Simulation summary

Compound  Space group  System  Method  ΔE for replacing h⁺ with H⁺ [eV]
barium yttrium oxide (Ba2Y2O5)  C2/m, no. 12  -  derived from the study of a defect (r2SCAN, against HSE06's band edges), and from the study of self-trapping (r2SCAN, with the carrier's self-interaction removed)  -1.13
rubidium lithium vanadium oxide (Rb2LiVO4)  Cmc21, no. 36  interstitial hydrogen atom (H_i)  derived from the study of a defect (r2SCAN, against HSE06's band edges), and from the study of self-trapping (r2SCAN, with the carrier's self-interaction removed)  -1.05
cesium lithium niobium oxide (Cs2LiNbO4)  Cmc21, no. 36  interstitial hydrogen atom (H_i)  derived from the study of a defect (r2SCAN, against HSE06's band edges), and from the study of self-trapping (r2SCAN, with the carrier's self-interaction removed)  -1.40
y-YDS  -  interstitial hydrogen atom (H_i)  derived from the study of a defect (r2SCAN, against HSE06's band edges), and from the study of self-trapping (r2SCAN, with the carrier's self-interaction removed)  -1.08
In3GaO6  Ia-3  -  derived from the study of a defect (r2SCAN, against HSE06's band edges), and from the study of self-trapping (r2SCAN, with the carrier's self-interaction removed)  -1.41